Computed values

| Crystal | Symmetry | System | Method | Remark | Result |
|---|---|---|---|---|---|
| cubic SnGd | No. 221 | at the lattice parameters of LaSn | PBEsol+SOC | - | maximum local spin moment 6.736 Bohr magnetons; maximum on-site orbital magnetic moment (absolute value) 0.164 Bohr magnetons |
| tetragonal GaAl$_{3}$In$_{4}$Zr$_{8}$ | No. 139 | - | DFT (PBEsol) | - | mean atomic volume 20.0 Å³ per atom |
| rhombohedral Ga$_{3}$Ni$_{4}$In | No. 166 | uniaxial [11$\bar{2}$0] strain of +1.5% | PET-OMat-S (machine-learned potential) | - | strain energy per atom 1.031 meV/atom; tension-positive uniaxial stress 1.650 GPa |
| Ti5Ga | Cmmm | - | PBEsol+DMFT | - | maximum PM-phase persistent d-shell moment 0.298 Bohr magnetons; highest instantaneous on-site magnetic moment of the d electrons 1.684 Bohr magnetons; quasiparticle mass enhancement 1.258 |
| trigonal CuNi$_{2}$Sc$_{3}$ | No. 164 | - | HISS | - | mean atomic volume 16.2 Å³ per atom |
| trigonal AlIn$_{2}$As$_{3}$ | No. 164 | - | r2SCAN meta-GGA | - | mean atomic volume 21.3 Å³ per atom |
| rhombohedral AuPdLa$_{2}$O$_{6}$ | No. 148 | - | vdW-DF-C09 | - | electronic density of states near the Fermi level (within about 0.2 eV) 0.403 states/eV per atom |
| IrYF6 | R-3 | - | mBEEF | doubtful | electron effective mass m* 1.50 m_0 |